First-principles data

2H-VS$_{2}$, sheet, 1 monolayer; r2SCAN+rVV10; largest spin moment on one atom: 1.033 μB